indium monoselenide [Pnnm] by the study of doping limits (r²SCAN+rVV10, against HSE06's band edges) → p-type pinning level E_pin − E_VBM -0.16 eV, n-type doping limit below the conduction band minimum -0.48 eV, minimum of the electron and hole doping limits -0.48 eV
Ag2S3 [Fdd2] by the study of doping limits (r²SCAN, against HSE06's band edges) → p-type pinning level E_pin − E_VBM -0.43 eV
In4As3P [Pmm2] by the study of doping limits (r²SCAN+rVV10, against HSE06's band edges) → p-type pinning level E_pin − E_VBM -0.52 eV, n-type doping limit below the conduction band minimum -1.06 eV
CuTaS3 [Pnma] by the study of doping limits (r²SCAN+rVV10, against HSE06's band edges) → p-type pinning level E_pin − E_VBM -0.19 eV, n-type doping limit below the conduction band minimum -0.82 eV
cubic rubidium tantalate by the study of doping limits (r²SCAN, against HSE06's band edges) → p-type pinning level E_pin − E_VBM 1.09 eV, n-type doping limit below the conduction band minimum -1.01 eV
Al4C2SeS [P21] by the study of doping limits (r²SCAN, against HSE06's band edges) → p-type pinning level E_pin − E_VBM 0.93 eV, n-type doping limit below the conduction band minimum 0.20 eV, minimum of the electron and hole doping limits 0.20 eV
AlSiSe [R-3m] by the study of doping limits (r²SCAN+rVV10, against HSE06's band edges) → p-type pinning level E_pin − E_VBM -0.61 eV
rhombohedral antimony selenide [R-3m] by the study of doping limits (r²SCAN+rVV10, against HSE06's band edges) → p-type pinning level E_pin − E_VBM -0.48 eV, n-type doping limit below the conduction band minimum 0.06 eV
MgGaAlO4 [P4122] by the study of doping limits (r²SCAN, against HSE06's band edges) → p-type pinning level E_pin − E_VBM 2.19 eV, n-type doping limit below the conduction band minimum 0.59 eV
Sb6O8Te [R-3] by the study of doping limits (r²SCAN, against HSE06's band edges) → p-type pinning level E_pin − E_VBM 1.00 eV
GaTe [R3m] by the study of doping limits (r²SCAN+rVV10, against HSE06's band edges) → p-type pinning level E_pin − E_VBM -1.37 eV
orthorhombic LuAP by the study of doping limits (r²SCAN, against HSE06's band edges) → p-type pinning level E_pin − E_VBM 0.77 eV, n-type doping limit below the conduction band minimum 2.09 eV
LaYO2(O2) [Cm] by the study of doping limits (r²SCAN, against HSE06's band edges) → p-type pinning level E_pin − E_VBM 0.22 eV
Ca2ScSbO6 [P21/c] by the study of doping limits (r²SCAN, against HSE06's band edges) → p-type pinning level E_pin − E_VBM 1.57 eV, n-type doping limit below the conduction band minimum 1.61 eV
barium nitridoborate [P212121] by the study of doping limits (r²SCAN+rVV10, against HSE06's band edges) → p-type pinning level E_pin − E_VBM 1.17 eV
BeCdSn2P4 [I-42m] by the study of doping limits (r²SCAN, against HSE06's band edges) → p-type pinning level E_pin − E_VBM 0.31 eV, n-type doping limit below the conduction band minimum -0.28 eV, minimum of the electron and hole doping limits -0.28 eV
Sr2La2O5 [Cmcm] by the study of doping limits (r²SCAN, against HSE06's band edges) → p-type pinning level E_pin − E_VBM 1.54 eV, n-type doping limit below the conduction band minimum 0.16 eV
In3AlO6 [Ia-3] by the study of doping limits (r²SCAN, against HSE06's band edges) → p-type pinning level E_pin − E_VBM 0.85 eV, n-type doping limit below the conduction band minimum -0.94 eV
CaGaO(BO3) [Ccc2] by the study of doping limits (r²SCAN, against HSE06's band edges) → p-type pinning level E_pin − E_VBM 1.25 eV
MgBe2Se3 [Cmc21] by the study of doping limits (r²SCAN+rVV10, against HSE06's band edges) → p-type pinning level E_pin − E_VBM -0.30 eV, n-type doping limit below the conduction band minimum 1.32 eV, larger of the n-type and p-type doping limits 1.32 eV
CdZn4Se5 [I-4] by the study of doping limits (r²SCAN, against HSE06's band edges) → p-type pinning level E_pin − E_VBM -0.39 eV, n-type doping limit below the conduction band minimum -0.28 eV, larger of the n-type and p-type doping limits -0.28 eV
monoclinic Cu2SiS3 [Cc] by the study of doping limits (r²SCAN, against HSE06's band edges) → p-type pinning level E_pin − E_VBM -0.43 eV, n-type doping limit below the conduction band minimum 1.25 eV
BiScTe3 [Pnma] by the study of doping limits (r²SCAN+rVV10, against HSE06's band edges) → p-type pinning level E_pin − E_VBM -0.21 eV, n-type doping limit below the conduction band minimum 0.11 eV
TmBiO3 [R3c] by the study of doping limits (r²SCAN, against HSE06's band edges) → p-type pinning level E_pin − E_VBM 1.29 eV